{"formula": "Σ65 (740)[001] symmetric tilt grain boundary in fcc Rh", "xc": "DFT-r2SCAN", "d_min(Rh-Rh) [Å]": 2.38}
{"formula": "zinc-blende Si₀.₅Ge₀.₅", "case": "C_Si-Hᵢ, an ordered alloy, charge 0, spin 1/2, about C3v symmetry, nucleus: Ge with 4 Si at 2.40 to 2.41 Å, 3.92 Å from the atom with the most spin, mean of 6 alike", "xc": "PBEsol on HSE06 geometries", "remark": "the isotropic part lacks core polarization", "isotropic ⁷³Ge hyperfine constant [MHz]": -3.00, "⁷³Ge dipolar hyperfine constant T (A∥ = a_iso + 2T) [MHz]": -0.18}
{"formula": "an isolated pair of neutral Be and La atoms", "case": "lowest electronic state found, relative to the separate atoms", "xc": "scalar-relativistic MP2", "remark": "not checked against measurements", "interatomic potential at 0.125 Å [eV]": 10283.2, "interatomic potential at 0.15 Å [eV]": 7501.0, "interatomic potential at 0.2 Å [eV]": 4367.7, "interatomic potential at 0.25 Å [eV]": 2717.8, "interatomic potential at 0.3 Å [eV]": 1791.7, "interatomic potential at 0.35 Å [eV]": 1246.5}
{"formula": "vapor-phase CH₃OH addition to RuOF₄ producing Ru(CH₃O)(OH)F₄", "xc": "ωB97X-D3(BJ)", "Hirshfeld stockholder charge of the first reactant's ruthenium atom [e]": 1.00, "separation between the H and O atoms of the second reactant's reacting bond [Å]": 0.96, "BO_Mayer(H–O) of the reacting bond in reactant 2": 0.98}
{"formula": "perovskite-phase SrTiO₃ with Ba occupying 3 of the Sr sites in 4 formula units", "case": "lowest arrangement found, (110) film at -2% biaxial strain, space group Pmm2, pseudocubic axes a ≤ b", "xc": "DFT-PBEsol", "remark": "not checked against measurements; for one orientation of the dopants; the cell is polar, so this may be a frozen ferroelectric's response; omits the quantum motion that keeps real SrTiO3 non-polar; includes local shifts around the defects", "ionic polarisation using formal charges [μC cm⁻²]": 19.4}
{"formula": "AlN(0001), with NH2 on three in four of the top Al atoms and NH3 on the rest", "case": "reaction N-H* + MoO2Cl2 → N-MoO2Cl* + HCl, 1.00 nm² cell", "xc": "HSE06-D3(BJ)//r2SCAN+rVV10", "remark": "r2SCAN+rVV10 missed its lab check on barriers; a higher saddle may lie on the way; a lower path may exist; includes a surface proton's move; other bonds change too; the polar slab has an unscreened field; the saddle may be that of another motion", "activation energy Ea referenced to the adsorbed state [eV]": 0.79}
{"formula": "gaseous FeS2", "case": "name: iron disulfide", "xc": "PBE0-D3(BJ)//ωB97X-D3(BJ)", "remark": "not checked against measurements", "vertical detachment energy of the anion [eV]": 3.56}
{"formula": "a-TiO₂ with a surface OH coverage of 4.1 per nm²", "case": "reaction O-H* + Ti(NMe2)4 → O-Ti(NMe2)3* + HNMe2 (Ti(NMe2)4 = tetrakis(dimethylamido)titanium) at a full inhibitor layer of aniline (bound by aniline + OH* → C6H6N* + H2O; 2.7 per nm²), 1.46 nm² surface unit cell", "xc": "rev-vdW-DF2//r2SCAN+rVV10", "remark": "not checked against measurements; one patch of a glass that a learned potential made; the top may be a constrained point on the way into the layer", "ΔETS (vs. separated reactants) [eV]": -0.38, "activation energy Ea referenced to the adsorbed state [eV]": 0.64}